## intermetallic Ta6NbMo (space group Cmmm)
r2SCAN meta-GGA results
formation energy from the elements: -0.03 eV atom⁻¹

## Sr2Pt2Sn (space group Immm)
r2SCAN meta-GGA results
formation energy from the elements: -0.93 eV atom⁻¹

## perovskite TlCrO3
r2SCAN+U results
formation energy from the elements: -1.61 eV atom⁻¹

## C9H10NO12Tb (space group P-1)
r2SCAN+rVV10 results
formation energy from the elements: -1.09 eV atom⁻¹

## K3Eu(PO4)2 (space group P21/m)
r2SCAN meta-GGA results
formation energy from the elements: -2.70 eV atom⁻¹

## rhodium niobium sulfide (RhNb4S8) (space group P63/mmc)
r2SCAN meta-GGA results
formation energy from the elements: -1.22 eV atom⁻¹

## lanthanum rhodium bromide (La7RhBr12) (space group R-3)
r2SCAN+rVV10 results
formation energy from the elements: -1.92 eV atom⁻¹

## intermetallic LaPtCu (space group P63/mmc)
r2SCAN meta-GGA results
formation energy from the elements: -0.81 eV atom⁻¹

## hafnium cobalt silicide (HfCoSi) (space group Pnma)
r2SCAN meta-GGA results
formation energy from the elements: -0.80 eV atom⁻¹

## KBaPdF6 (space group Cm)
r2SCAN meta-GGA results
formation energy from the elements: -2.80 eV atom⁻¹

## MnSO4 (space group C2/c)
r2SCAN+U results
formation energy from the elements: -1.76 eV atom⁻¹
experiment: MnSO4 (Cmcm): formation enthalpy -1.8401 eV/atom (298 K, evaluated from literature data)

## C10H17AuCuN6O (space group P-1)
r2SCAN+rVV10 results
formation energy from the elements: -0.01 eV atom⁻¹

## K2AgUSe4 (space group P2/m)
r2SCAN+rVV10 results
formation energy from the elements: -1.18 eV atom⁻¹

## Ag4GeTe4 (space group Cmcm)
r2SCAN+rVV10 results
formation energy from the elements: -0.01 eV atom⁻¹

## BaSr2GeO (space group P4/mmm)
r2SCAN+rVV10 results
formation energy from the elements: -1.56 eV atom⁻¹

## yttrium titanium niobium silicide (Y2TiNbSi2) (space group P-4m2)
r2SCAN meta-GGA results
formation energy from the elements: -0.72 eV atom⁻¹